Calculated properties

compound & symmetry & case & method & remark & density of electronic states g(E) within roughly 0.2 eV on either side of the Fermi level [states/eV per atom] \\
\hline
Hf4 Ni5 Y1 & P4/mmm & - & PBEsol & - & 0.846 \\
Pd2 Pt1 Yb1 & P4/mmm & (001) in-plane biaxial strain of -1.6% & r2SCAN+D3(BJ)-ATM & doubtful: the average over energy may be far from the value at the Fermi level itself, and can even change the other way & 4.397 \\